We ran DFT-HSE06 on a TiRuRhZn(110) slab (P4mm) (6.5 Å film) and found that its calculated bandgap is 0.0 eV.